compound, system, theory, remark, H-H distance in the transition state (breaking bond) [Å], magnitude of the transition state's imaginary frequency (rigid slab) [cm-1], net Bader charge on the adsorbate in the transition state [e], zero-point correction to the forward barrier [eV]
formation of 2 H* from surface-bound H2 on the (211) facet of Rh with CH2CHCH2 already adsorbed at an areal density of 2.8 nm⁻², periodic surface cell of 1.07 square nanometres, rev-vdW-DF2, "the barrier may be too high, as the path starts above the reactants' lowest state", 1.12, 633, -0.02, -0.06
the reaction H2* → 2 H* on Mo(321) precovered with 2.4 acac per nm², "1.67 nm² cell, acac: acetylacetonate", rev-vdW-DF2, -, 1.08, 775, -0.36, -0.09
H2* → 2 H* on Al-terminated RuAl(100) with 14.9 Al atoms per nm² preadsorbed, periodic surface cell of 1.07 square nanometres, rev-vdW-DF2, the layer is metastable, 1.22, 1144, -0.89, -0.06